Within HISS, Cl on O's site in amorphous In-Ga oxide (In:Ga = 1:1) (at an O site originally bonded to Ga at 1.83 Å, In at 2.09 Å, In at 2.10 Å) (remark: a learned potential made the glass; not checked against measurements; one site in one model) is found to have a ΔE for filling V_O with ½Cl2 (q = 0 → +1, EF = E_CBM, negative if favorable) of -1.78 eV and a ΔE for filling V_O with ½Cl2 (q = +2 → +1, EF = E_CBM, negative if favorable) of -1.83 eV.
Within HSE06, Cl on O's site in amorphous In-Ga-Zn oxide (In:Ga:Zn = 1:1:2) (at an O site originally bonded to In at 2.04 Å, Zn at 2.07 Å, Zn at 2.10 Å, In at 2.17 Å) (remark: a learned potential made the glass; not checked against measurements; one site in one model; includes a lasting rearrangement of the glass) is found to have a ΔE for filling V_O with ½Cl2 (q = 0 → +1, EF = E_CBM, negative if favorable) of -1.87 eV and a ΔE for filling V_O with ½Cl2 (q = +2 → +1, EF = E_CBM, negative if favorable) of -3.20 eV.